Computed values

With r2SCAN+rVV10 shifted to the HSE06 gap, we obtain for Cs2LiPS4 [P-1] a refractive index at 589 nm in a direction 27° from the b axis of 2.02, a refractive index at 589 nm in a direction 54° from the a axis of 2.03 and a n(589 nm) at 48° from c of 2.03. Calculations on BiTeI [P3m1] with r2SCAN shifted to the HSE06 gap + SOC yield an ordinary-ray index of refraction at a wavelength of 589 nm of 4.18 and a refractive index for 589 nm light polarised parallel to the c-axis of 4.23. With r2SCAN shifted to the HSE06 gap, we obtain for SrCa(O2)2 [C2] a n(589 nm) for E ⊥ bc of 1.66, a refractive index along the b axis at 589 nm of 1.72 and a refractive index for 589 nm light polarised parallel to the c-axis of 1.86. Calculations on K2BaHgCl6 [R3] with r2SCAN+rVV10 shifted to the HSE06 gap yield an ordinary-ray index of refraction at a wavelength of 589 nm of 1.73 and a refractive index for 589 nm light polarised parallel to the c-axis of 1.71. Calculations on Na3MnRh2S6 [C2/m, no. 12] with r2SCAN shifted to the HSE06 gap yield a n(589 nm) at 40° from c of 2.19, a refractive index along the b axis at 589 nm of 3.83 and a refractive index at 589 nm in a direction 22° from the a axis of 3.84. Calculations on K2NiIO6 [C2/m, no. 12] with r2SCAN shifted to the HSE06 gap yield a refractive index at 589 nm nearly normal to the bc plane of 1.75, a refractive index along the b axis at 589 nm of 1.77 and a n(589 nm) at 8° from c of 2.14. Calculations on Ba6Rh2AsI3 [C2/m, no. 12] with r2SCAN+rVV10 shifted to the HSE06 gap yield a n(589 nm) at 21° from c of 2.97, a refractive index along the b axis at 589 nm of 3.40 and a refractive index at 589 nm in a direction 39° from the a axis of 3.44. With r2SCAN+rVV10 shifted to the HSE06 gap, we obtain for InAl3Te4 [P63mc] an ordinary-ray index of refraction at a wavelength of 589 nm of 3.16 and a refractive index for 589 nm light polarised parallel to the c-axis of 3.10. Calculations on FeP3O9 [P212121, no. 19] with r2SCAN+U shifted to the HSE06 gap yield a refractive index for 589 nm light polarised parallel to the a-axis of 1.71, a refractive index along the b axis at 589 nm of 1.72 and a refractive index for 589 nm light polarised parallel to the c-axis of 1.71. With r2SCAN shifted to the HSE06 gap, we obtain for Sc2TeO6 [P321, no. 150] an ordinary-ray index of refraction at a wavelength of 589 nm of 1.98 and a refractive index for 589 nm light polarised parallel to the c-axis of 1.95. With r2SCAN+U shifted to the HSE06 gap, we obtain for Sr3ZnNiO6 [R-3c, no. 167] an ordinary-ray index of refraction at a wavelength of 589 nm of 2.22 and a refractive index for 589 nm light polarised parallel to the c-axis of 2.33. With r2SCAN shifted to the HSE06 gap, we obtain for LiSrGdS3 [C2/m] a refractive index for 589 nm light polarised parallel to the c-axis of 2.34, a n(589 nm) for E ⊥ bc of 2.39 and a refractive index along the b axis at 589 nm of 2.41. Calculations on KSbTeO6 [P312, no. 149] with r2SCAN shifted to the HSE06 gap yield an ordinary-ray index of refraction at a wavelength of 589 nm of 1.77 and a refractive index for 589 nm light polarised parallel to the c-axis of 1.70. With r2SCAN+U shifted to the HSE06 gap, we obtain for LiMnFeF6 [P321, no. 150] an ordinary-ray index of refraction at a wavelength of 589 nm of 1.66 and a refractive index for 589 nm light polarised parallel to the c-axis of 1.68. With r2SCAN shifted to the HSE06 gap, we obtain for Li2PbCl4 [I-42d, no. 122] an ordinary-ray index of refraction at a wavelength of 589 nm of 1.93 and a refractive index for 589 nm light polarised parallel to the c-axis of 1.88. When PbS (Fm-3m) is measured, the refractive index is 3.91 (average index, visible light) and the refractive index is 4.1. With r2SCAN shifted to the HSE06 gap + SOC, we obtain for PbS [I4/mmm, no. 139] an ordinary-ray index of refraction at a wavelength of 589 nm of 4.43 and a refractive index for 589 nm light polarised parallel to the c-axis of 3.37. Calculations on Rb3Al2(PO4)3 [Cmc21] with r2SCAN shifted to the HSE06 gap yield a refractive index for 589 nm light polarised parallel to the a-axis of 1.52, a refractive index along the b axis at 589 nm of 1.52 and a refractive index for 589 nm light polarised parallel to the c-axis of 1.51. With r2SCAN+rVV10 shifted to the HSE06 gap, we obtain for CaSbCl6 [C2/m, no. 12] a n(589 nm) at 29° from c of 1.82, a refractive index at 589 nm in a direction 12° from the a axis of 1.89 and a refractive index along the b axis at 589 nm of 2.05. With r2SCAN shifted to the HSE06 gap, we obtain for CaNbO4 [P-1, no. 2] a refractive index at 589 nm in a direction 35° from the b axis of 1.90, a refractive index at 589 nm in a direction 44° from the a axis of 1.94 and a n(589 nm) at 21° from c of 2.09. Calculations on KCuRe2O8 [P-3, no. 147] with r2SCAN shifted to the HSE06 gap yield an ordinary-ray index of refraction at a wavelength of 589 nm of 2.52 and a refractive index for 589 nm light polarised parallel to the c-axis of 2.24. With r2SCAN shifted to the HSE06 gap, we obtain for LiTl(BF4)2 [R-3, no. 148] an ordinary-ray index of refraction at a wavelength of 589 nm of 1.50 and a refractive index for 589 nm light polarised parallel to the c-axis of 1.49. With r2SCAN+U shifted to the HSE06 gap, we obtain for VOF [Pnma, no. 62] a refractive index for 589 nm light polarised parallel to the a-axis of 2.12, a refractive index along the b axis at 589 nm of 2.05 and a refractive index for 589 nm light polarised parallel to the c-axis of 2.00. With r2SCAN+rVV10 shifted to the HSE06 gap, we obtain for C10H21ClN2O [P21, no. 4] a refractive index n for 589 nm light polarised almost normal to the a–b plane of 1.68, a refractive index along the b axis at 589 nm of 1.69 and a refractive index at 589 nm in a direction 9° from the a axis of 1.72. With r2SCAN+rVV10 shifted to the HSE06 gap, we obtain for Cs2FeAlSe4 [C2, no. 5] a refractive index at 589 nm nearly normal to the bc plane of 2.20, a refractive index along the b axis at 589 nm of 2.20 and a n(589 nm) at 3° from c of 2.47. With r2SCAN+rVV10 shifted to the HSE06 gap, we obtain for NaAg2LaCl6 [R-3, no. 148] an ordinary-ray index of refraction at a wavelength of 589 nm of 1.84 and a refractive index for 589 nm light polarised parallel to the c-axis of 1.80. Calculations on CsPF6 [R-3, no. 148] with r2SCAN shifted to the HSE06 gap yield an ordinary-ray index of refraction at a wavelength of 589 nm of 1.40 and a refractive index for 589 nm light polarised parallel to the c-axis of 1.41. Calculations on CuSc2(P2O7)2 [P21/c] with r2SCAN shifted to the HSE06 gap yield a refractive index at 589 nm in a direction 6° from the a axis of 1.61, a refractive index along the b axis at 589 nm of 1.61 and a refractive index n for 589 nm light polarised almost normal to the a–b plane of 1.63. With r2SCAN shifted to the HSE06 gap, we obtain for LiEu3SiO4Cl3 [Pmna, no. 53] a refractive index for 589 nm light polarised parallel to the a-axis of 1.83, a refractive index along the b axis at 589 nm of 1.85 and a refractive index for 589 nm light polarised parallel to the c-axis of 1.86. Calculations on BiNb3(PO4)6 [R3, no. 146] with r2SCAN shifted to the HSE06 gap yield an ordinary-ray index of refraction at a wavelength of 589 nm of 1.88 and a refractive index for 589 nm light polarised parallel to the c-axis of 1.87. Calculations on LiMgBrCl2 [P21/m, no. 11] with r2SCAN+rVV10 shifted to the HSE06 gap yield a n(589 nm) for E ⊥ bc of 1.75, a refractive index for 589 nm light polarised parallel to the c-axis of 1.78 and a refractive index along the b axis at 589 nm of 1.78. Calculations on CsIn2PuBr6 [P1, no. 1] with r2SCAN+rVV10 shifted to the HSE06 gap yield a refractive index at 589 nm in a direction 9° from the b axis of 1.93, a refractive index at 589 nm in a direction 28° from the a axis of 1.99 and a refractive index n for 589 nm light polarised almost normal to the a–b plane of 2.00. Calculations on Mg4TeSe2S [P-4m2, no. 115] with r2SCAN+rVV10 shifted to the HSE06 gap yield an ordinary-ray index of refraction at a wavelength of 589 nm of 2.22 and a refractive index for 589 nm light polarised parallel to the c-axis of 2.24.